{"formula": "Ti2VC2N", "sg": "I4mm", "case": "(110) surface, 8.4 Å film", "xc": "revPBE", "computed band gap [eV]": 0.0}
{"formula": "CoFe2Mn2", "sg": "C2/m, #12", "xc": "DFT-r2SCAN", "computed band gap [eV]": 0.0}
{"formula": "Sc3Al", "case": "(111) film, about 10 Å thick", "xc": "DFT-PBE", "computed band gap [eV]": 0.0}
{"formula": "O2PbSn", "sg": "Imma, #74", "case": "(110)-oriented surface, 7.9 Å film", "xc": "DFT-PBE", "computed band gap [eV]": 1.4}